Calculated properties

the aqueous cleavage of the Si-O bond of SiF3-OSi(OH)F2 (a cluster model of SiO2) by F⁻, 3 further explicit waters, etchant at 1 mol/L, associative path by PBE0-D3(BJ)/SMD//B3LYP-D4 (remark: this method missed its lab check) → reactant-complex free energy at 25 °C, referenced to the free reactants 8.2 kJ mol⁻¹, G(first intermediate, adduct) − G(separated reactants) at 25 °C -40.0 kJ mol⁻¹, G(TS2) − G(separated reactants) for the Si–F bond-forming and H-transfer step at 25 °C 8.3 kJ mol⁻¹, G_rel of intermediate 2 (adduct, 25 °C, reference: reactants at infinite separation) 2.6 kJ mol⁻¹, Gibbs free energy of the third intermediate (adduct) relative to the separated reactants at 25 °C -15.4 kJ mol⁻¹, relative Gibbs energy of the post-reaction complex (25 °C, separated reactants as zero) -43.0 kJ mol⁻¹
the aqueous cleavage of the Si-N bond of Si(NH2)3-N(CH3)2 (a cluster model of SiCN) by water, 3 further explicit waters, in pure water, associative path by ωB97M-V/C-PCM//B3LYP-D4 (remark: this method missed its lab check) → reactant-complex free energy at 25 °C, referenced to the free reactants 21.6 kJ mol⁻¹, Gibbs free energy of the first transition state (Si-O bond formation) relative to the separated reactants at 25 °C 65.8 kJ mol⁻¹, ΔG_IM relative to the sum of the isolated reactants (adduct intermediate, T = 25 °C) 2.4 kJ mol⁻¹, ΔG_TS2 relative to the free reactants (Si-N breaking, T = 25 °C) -0.2 kJ mol⁻¹, relative Gibbs energy of the post-reaction complex (25 °C, separated reactants as zero) -30.9 kJ mol⁻¹
aqueous cleavage of the Si-O bond of Si(OH)2-O in the ring Si(OH)2O(SiH2O)3 (a cluster model of SiO2) by water (helped by H3PO4), plus 3 explicit H2O, etchant conc. 1 M, proceeding associatively by LC-ωPBE-D3(BJ)/SMD//B3LYP-D4 (remark: this method missed its lab check) → reactant-complex free energy at 25 °C, referenced to the free reactants 20.4 kJ mol⁻¹, G(first intermediate, adduct) − G(separated reactants) at 25 °C 87.6 kJ mol⁻¹, G_rel of intermediate 2 (adduct, 25 °C, reference: reactants at infinite separation) 90.5 kJ mol⁻¹, ΔG‡ for Si-O bond cleavage via TS3 measured from the separated reactants at 25 °C 93.3 kJ mol⁻¹, relative Gibbs energy of the post-reaction complex (25 °C, separated reactants as zero) 22.8 kJ mol⁻¹
the aqueous cleavage of the Ga-O bond of Ga(OH)2(H2O)-OIn(OH)2(H2O) (a cluster model of an oxide of In, Ga, Zn or Sn, such as IGZO or ITO) by HCl, 3 further explicit waters, etchant at 1 mol/L, its parts already together, a path on which the metal first binds the new group by r2SCAN-D4/SMD//B3LYP-D4 (remark: this method missed its lab check; includes the metal's uptake of water; the metal may hold too few waters; forms with a further bridge, which can be much lower, were left out) → reactant-complex free energy at 25 °C, referenced to the free reactants -93.3 kJ mol⁻¹, ΔG(INT) relative to isolated reactants (bond unbroken, new metal-bound group other than H₂O, T = 25 °C) -79.5 kJ mol⁻¹, relative Gibbs energy of the post-reaction complex (25 °C, separated reactants as zero) -66.3 kJ mol⁻¹
Sc–O bond cleavage in Sc(OH)2(H2O)-OSc(OH)2(H2O) (a cluster model of Sc2O3) by HF together with H3O⁺ in aqueous solution, 3 additional explicit water molecules, 1 M preassociated etchant, incoming ligand binds to the metal first by PBE0-D3(BJ)/SMD//B3LYP-D4 (remark: this method missed its lab check; includes the metal's uptake of water; the metal may hold too few waters; forms with a further bridge, which can be much lower, were left out) → reactant-complex free energy at 25 °C, referenced to the free reactants -125.8 kJ mol⁻¹, Gibbs free energy of the first transition state (Sc-F bond formation) relative to the separated reactants at 25 °C -91.8 kJ mol⁻¹, ΔG(INT) relative to isolated reactants (bond unbroken, new metal-bound group other than H₂O, T = 25 °C) -161.8 kJ mol⁻¹, ΔG_TS2 relative to the free reactants (Sc-O breaking, T = 25 °C) -112.2 kJ mol⁻¹, relative Gibbs energy of the post-reaction complex (25 °C, separated reactants as zero) -127.6 kJ mol⁻¹
Si-Si bond scission by HF(aq) in SiH2(OH)-Si(SiH3)2GeH3 (a molecular model of SiGe), plus 3 explicit H2O, etchant conc. 1 M, proceeding associatively by LC-ωPBE-D3(BJ)/SMD//B3LYP-D4 (remark: this method missed its lab check) → reactant-complex free energy at 25 °C, referenced to the free reactants 21.6 kJ mol⁻¹, Gibbs activation energy ΔG‡ of TS1 measured from the separate reactants (2 H transfers with formation of the Si-F bond, 25 °C) 53.7 kJ mol⁻¹, G(first intermediate, adduct) − G(separated reactants) at 25 °C 52.8 kJ mol⁻¹, ΔG‡ of TS2 (Si–Si scission, 25 °C) measured from the separated reactants 78.6 kJ mol⁻¹, ΔG of the second intermediate vs. separated reactants (bond broken, new group bound to the center, 25 °C) 65.8 kJ mol⁻¹, relative Gibbs energy of the post-reaction complex (25 °C, separated reactants as zero) -69.0 kJ mol⁻¹
aqueous cleavage of the B-O bond of B(OH)2-OSi(OH)3 (a cluster model of borosilicate glass) by HF with H3PO4, 3 additional explicit water molecules, 1 M preassociated etchant, associative pathway by ωB97M-V/SMD//B3LYP-D4 (remark: this method missed its lab check) → reactant-complex free energy at 25 °C, referenced to the free reactants 27.4 kJ mol⁻¹, Gibbs free energy of the first transition state (B-F bond formation) relative to the separated reactants at 25 °C 41.0 kJ mol⁻¹, G(first intermediate, adduct) − G(separated reactants) at 25 °C 19.3 kJ mol⁻¹, relative Gibbs energy of TS2 (hydrogen transfer, 25 °C, separated reactants as zero) 28.8 kJ mol⁻¹, G_rel of intermediate 2 (adduct, 25 °C, reference: reactants at infinite separation) 28.2 kJ mol⁻¹, ΔG‡ for B-O bond cleavage via TS3 measured from the separated reactants at 25 °C 50.3 kJ mol⁻¹
wet-etch step in which aqueous F⁻ breaks the Ge-N bond of Ge(OH)3-NH2 (a surface cluster model of surface-oxidized germanium nitride), plus 3 explicit H2O, etchant conc. 1 M, proceeding associatively by DLPNO-CCSD(T)/CBS//B3LYP-D4 plus ωB97M-V/SMD solvation (remark: this method missed its lab check) → reactant-complex free energy at 25 °C, referenced to the free reactants 22.4 kJ mol⁻¹, Gibbs free energy of the first transition state (Ge-F bond formation) relative to the separated reactants at 25 °C 36.1 kJ mol⁻¹, G(first intermediate, adduct) − G(separated reactants) at 25 °C 24.1 kJ mol⁻¹, relative Gibbs energy of TS2 (hydrogen transfer, 25 °C, separated reactants as zero) 52.3 kJ mol⁻¹, G_rel of intermediate 2 (adduct, 25 °C, reference: reactants at infinite separation) 43.8 kJ mol⁻¹, Gibbs free energy change at 25 °C from the isolated reactants to the third transition state (transfer of hydrogen) 44.5 kJ mol⁻¹
Si-Si oxidation in the Si(OH)3-SiH3 silicon cluster model by H2O2(aq), multistep oxidation in 1 M etchant with 4 extra explicit solvent waters by ωB97M-V/C-PCM//B3LYP-D4 (remark: this method missed its lab check) → reactant-complex free energy at 25 °C, referenced to the free reactants 12.7 kJ mol⁻¹, ΔG_IM relative to the sum of the isolated reactants (adduct intermediate, T = 25 °C) 76.2 kJ mol⁻¹, Gibbs energy at 25 °C of the 2nd TS (forming bond Si–O, breaking bonds Si–Si and O–O, 2 hydrogen transfers) minus that of the separated reactants 98.3 kJ mol⁻¹, relative Gibbs energy of the post-reaction complex (25 °C, separated reactants as zero) -545.2 kJ mol⁻¹
aqueous-phase scission of the silicon–oxygen bond in Si(OH)2F-OSiH3 (a molecular model for SiO2) by the NH2O⁻ ion, plus 3 explicit H2O, etchant conc. 1 M, proceeding associatively by PBE0-D3(BJ)/SMD//B3LYP-D4 (remark: this method missed its lab check) → reactant-complex free energy at 25 °C, referenced to the free reactants -43.3 kJ mol⁻¹, Gibbs free energy of the first transition state (Si-O bond formation) relative to the separated reactants at 25 °C -0.8 kJ mol⁻¹, ΔG_IM relative to the sum of the isolated reactants (adduct intermediate, T = 25 °C) -25.2 kJ mol⁻¹, ΔG_TS2 relative to the free reactants (Si-O breaking, T = 25 °C) 26.5 kJ mol⁻¹, relative Gibbs energy of the post-reaction complex (25 °C, separated reactants as zero) -19.9 kJ mol⁻¹
breaking of the Ge-O bond of Ge(OH)3-OH with H3PO4 as the aqueous etchant, plus 3 explicit H2O, etchant conc. 1 M, proceeding associatively by ωB97M-V/C-PCM//B3LYP-D4 (remark: this method missed its lab check) → reactant-complex free energy at 25 °C, referenced to the free reactants 6.4 kJ mol⁻¹, activation free energy ΔG‡ from the isolated reactants to TS1 at 25 °C (H transfer with formation of the Ge-O bond) 25.3 kJ mol⁻¹, G(first intermediate, adduct) − G(separated reactants) at 25 °C 25.8 kJ mol⁻¹, G_rel of intermediate 2 (adduct, 25 °C, reference: reactants at infinite separation) 21.1 kJ mol⁻¹, ΔG_TS2 relative to the free reactants (Ge-O breaking, T = 25 °C) 18.6 kJ mol⁻¹, relative Gibbs energy of the post-reaction complex (25 °C, separated reactants as zero) 7.5 kJ mol⁻¹
aqueous Ge(SiH3)2F-SiH3 + F⁻ reaction (Ge–Si cleavage, SiGe cluster model), extra explicit H2O: 3, etchant: 1 mol/L, pathway: direct, no adduct by ωB97M-V/C-PCM//B3LYP-D4 (remark: this method missed its lab check) → reactant-complex free energy at 25 °C, referenced to the free reactants 22.8 kJ mol⁻¹, Gibbs energy of the transition state relative to the separated reactants (Ge-F forms, Ge-O forms, Ge-Si breaks and H transfer, 25 °C) 138.6 kJ/mol, relative Gibbs energy of the post-reaction complex (25 °C, separated reactants as zero) -1.5 kJ mol⁻¹
the aqueous cleavage of the Si-F bond of SiH2(SiH3)-F (a cluster model of silicon after a halogen's etch) by OH⁻, 3 further explicit waters, etchant at 1 mol/L, associative path by DLPNO-CCSD(T)/CBS//B3LYP-D4 plus ωB97M-V/SMD solvation (remark: this method missed its lab check) → reactant-complex free energy at 25 °C, referenced to the free reactants 35.8 kJ mol⁻¹, ΔG_IM relative to the sum of the isolated reactants (adduct intermediate, T = 25 °C) -13.9 kJ mol⁻¹, ΔG_TS2 relative to the free reactants (Si-F breaking, T = 25 °C) -9.1 kJ mol⁻¹, relative Gibbs energy of the post-reaction complex (25 °C, separated reactants as zero) -29.2 kJ mol⁻¹
wet-etch step in which aqueous F⁻ breaks the Ta-N bond of TaO(OH)2-NHTaO(OH)2 (a surface cluster model of surface-oxidized tantalum nitride), 3 additional explicit waters, etchant concentration 1 mol/L, via initial coordination of the entering group to the metal by PBE0-D3(BJ)/SMD//B3LYP-D4 (remark: this method missed its lab check; includes the metal's uptake of water; the metal may hold too few waters; forms with a further bridge, which can be much lower, were left out) → reactant-complex free energy at 25 °C, referenced to the free reactants -65.3 kJ mol⁻¹, activation free energy ΔG‡ from the isolated reactants to TS1 at 25 °C (H transfer with formation of the Ta-F bond) -50.7 kJ mol⁻¹, ΔG(INT) relative to isolated reactants (bond unbroken, new metal-bound group other than H₂O, T = 25 °C) -124.7 kJ mol⁻¹, ΔG_TS2 relative to the free reactants (Ta-N breaking, T = 25 °C) -82.9 kJ mol⁻¹, relative Gibbs energy of the post-reaction complex (25 °C, separated reactants as zero) -152.9 kJ mol⁻¹
Ge(OH)3-OSiH3 + Cl⁻(aq) (Ge–O cleavage, SiGe oxide cluster model), plus 3 explicit H2O, etchant conc. 1 M, proceeding associatively by LC-ωPBE-D3(BJ)/SMD//B3LYP-D4 (remark: this method missed its lab check) → reactant-complex free energy at 25 °C, referenced to the free reactants 10.6 kJ mol⁻¹, Gibbs free energy of the first transition state (Ge-Cl bond formation) relative to the separated reactants at 25 °C 41.1 kJ mol⁻¹, ΔG_IM relative to the sum of the isolated reactants (adduct intermediate, T = 25 °C) 37.1 kJ mol⁻¹, ΔG_TS2 relative to the free reactants (Ge-O breaking, T = 25 °C) 82.7 kJ mol⁻¹, relative Gibbs energy of the post-reaction complex (25 °C, separated reactants as zero) 40.9 kJ mol⁻¹
the aqueous oxidation of the Si-Si bond of Si(SiH3)F2-SiH3 (a cluster model of silicon) by H2O2 with HF, 3 further explicit waters, etchant at 1 mol/L, its parts already together, multistep oxidation by PBE0-D3(BJ)/SMD//B3LYP-D4 (remark: this method missed its lab check) → reactant-complex free energy at 25 °C, referenced to the free reactants 29.4 kJ mol⁻¹, ΔG_IM relative to the sum of the isolated reactants (adduct intermediate, T = 25 °C) 39.0 kJ mol⁻¹, Gibbs free energy of TS2 (Si–O formation, Si–Si and O–O cleavage, H transfer) relative to the separated reactants at 25 °C 55.4 kJ mol⁻¹, relative Gibbs energy of the post-reaction complex (25 °C, separated reactants as zero) -511.6 kJ mol⁻¹
Si-Si scission by HF(aq) (Si model cluster: Si(OH)3-SiH2OH), plus 3 explicit H2O, etchant conc. 1 M, proceeding associatively by ωB97M-V/C-PCM//B3LYP-D4 (remark: this method missed its lab check) → reactant-complex free energy at 25 °C, referenced to the free reactants 15.0 kJ mol⁻¹, activation free energy ΔG‡ from the isolated reactants to TS1 at 25 °C (H transfer with formation of the Si-F bond) 56.6 kJ mol⁻¹, G(first intermediate, adduct) − G(separated reactants) at 25 °C 35.2 kJ mol⁻¹, ΔG‡ of TS2 (Si–Si scission, 25 °C) measured from the separated reactants 84.9 kJ mol⁻¹, ΔG of the second intermediate vs. separated reactants (bond broken, new group bound to the center, 25 °C) 42.4 kJ mol⁻¹, free energy at 25 °C of the third activated complex (2 hydrogen transfers) with the separated reactants taken as zero 56.5 kJ mol⁻¹
the aqueous cleavage of the In-N bond of [In(OH)3-NH2]⁻ (a cluster model of InN in an alkali) by OH⁻, 3 further explicit waters, etchant at 1 mol/L, hydrolysis by ωB97M-V/C-PCM//B3LYP-D4 (remark: this method missed its lab check; continuum solvation is poor at so high a charge; includes the metal's uptake of water; the metal may hold too few waters) → reactant-complex free energy at 25 °C, referenced to the free reactants -23.4 kJ mol⁻¹, transition-state Gibbs energy with respect to the separated reactants (In–N scission, 25 °C) -6.4 kJ mol⁻¹, relative Gibbs energy of the post-reaction complex (25 °C, separated reactants as zero) -19.7 kJ mol⁻¹
the aqueous cleavage of the Si-Cl bond of Si(OSiH3)(OH)2-Cl (a cluster model of SiO2 with leftover Cl) by OH⁻, 3 further explicit waters, etchant at 1 mol/L, direct path with no adduct by DLPNO-CCSD(T)/CBS//B3LYP-D4 plus ωB97M-V/SMD solvation (remark: this method missed its lab check) → reactant-complex free energy at 25 °C, referenced to the free reactants -29.5 kJ mol⁻¹, ΔG‡ relative to separated reactants (Si-O forming, Si-Cl breaking, 25 °C) 22.4 kJ mol⁻¹, relative Gibbs energy of the post-reaction complex (25 °C, separated reactants as zero) -118.1 kJ mol⁻¹
Ge–H bond cleavage in the germanium cluster model Ge(GeH3)2F-H by OH⁻ in aqueous solution, plus 3 explicit H2O, etchant conc. 1 M, proceeding associatively by r2SCAN-D4/SMD//B3LYP-D4 (remark: this method missed its lab check) → reactant-complex free energy at 25 °C, referenced to the free reactants 31.5 kJ mol⁻¹, Gibbs activation energy ΔG‡ of TS1 measured from the separate reactants (2 H transfers with formation of the Ge-O bond, 25 °C) 30.9 kJ mol⁻¹, G(first intermediate, adduct) − G(separated reactants) at 25 °C -3.1 kJ mol⁻¹, ΔG of the second intermediate vs. separated reactants (bond broken, new group bound to the center, 25 °C) 77.6 kJ mol⁻¹, Gibbs free energy change at 25 °C from the isolated reactants to the third transition state (transfer of hydrogen) 73.2 kJ mol⁻¹, relative Gibbs energy of the post-reaction complex (25 °C, separated reactants as zero) -27.9 kJ mol⁻¹
breaking of the Si–Cl bond in SiCl2(OH)-Cl by aqueous HF2⁻, plus 3 explicit H2O, etchant conc. 1 M, proceeding associatively by PBE0-D3(BJ)/SMD//B3LYP-D4 (remark: this method missed its lab check) → reactant-complex free energy at 25 °C, referenced to the free reactants 13.8 kJ mol⁻¹, activation free energy ΔG‡ from the isolated reactants to TS1 at 25 °C (H transfer with formation of the Si-F bond) 36.8 kJ mol⁻¹, ΔG_IM relative to the sum of the isolated reactants (adduct intermediate, T = 25 °C) -18.5 kJ mol⁻¹, ΔG_TS2 relative to the free reactants (Si-Cl breaking, T = 25 °C) -10.0 kJ mol⁻¹, relative Gibbs energy of the post-reaction complex (25 °C, separated reactants as zero) -69.8 kJ mol⁻¹
NH3-promoted aqueous Ge-Ge hydrolysis in germanium modeled as the Ge(GeH3)(OH)2-GeH3 cluster, plus 3 explicit H2O, etchant conc. 1 M, proceeding associatively by LC-ωPBE-D3(BJ)/SMD//B3LYP-D4 (remark: this method missed its lab check) → reactant-complex free energy at 25 °C, referenced to the free reactants 16.5 kJ mol⁻¹, G(first intermediate, adduct) − G(separated reactants) at 25 °C 56.6 kJ mol⁻¹, ΔG‡ of TS2 (Ge–Ge scission, 25 °C) measured from the separated reactants 104.9 kJ mol⁻¹, ΔG of the second intermediate vs. separated reactants (bond broken, new group bound to the center, 25 °C) 95.0 kJ mol⁻¹, Gibbs free energy change at 25 °C from the isolated reactants to the third transition state (transfer of hydrogen) 109.4 kJ mol⁻¹, relative Gibbs energy of the post-reaction complex (25 °C, separated reactants as zero) 9.9 kJ mol⁻¹
Si–O bond cleavage in Si(OSiH3)(OH)2-OSiH3 (SiO2 cluster model) by HO2⁻ in aqueous solution with the anion's O–O bond left intact, plus 3 explicit H2O, etchant conc. 1 M, proceeding associatively by PBE0-D3(BJ)/SMD//B3LYP-D4 (remark: this method missed its lab check) → reactant-complex free energy at 25 °C, referenced to the free reactants -21.0 kJ mol⁻¹, Gibbs free energy of the first transition state (Si-O bond formation) relative to the separated reactants at 25 °C 31.0 kJ mol⁻¹, ΔG_IM relative to the sum of the isolated reactants (adduct intermediate, T = 25 °C) 8.7 kJ mol⁻¹, ΔG_TS2 relative to the free reactants (Si-O breaking, T = 25 °C) 54.0 kJ mol⁻¹, relative Gibbs energy of the post-reaction complex (25 °C, separated reactants as zero) 3.5 kJ mol⁻¹
the aqueous cleavage of the P-O bond of PH(O)(OCH2CH3)-OCH2CH3 by acid hydrolysis with H3O⁺, 3 further explicit waters, etchant at 1 mol/L, associative path by LC-ωPBE-D3(BJ)/SMD//B3LYP-D4 (remark: this method missed its lab check; probably too high, as the hydronium must stay beside the bond) → reactant-complex free energy at 25 °C, referenced to the free reactants 23.0 kJ mol⁻¹, Gibbs free energy of the first transition state (P-O bond formation) relative to the separated reactants at 25 °C 125.6 kJ mol⁻¹, G(first intermediate, adduct) − G(separated reactants) at 25 °C 97.8 kJ mol⁻¹, relative Gibbs energy of TS2 (hydrogen transfer, 25 °C, separated reactants as zero) 100.0 kJ mol⁻¹, G_rel of intermediate 2 (adduct, 25 °C, reference: reactants at infinite separation) 101.8 kJ mol⁻¹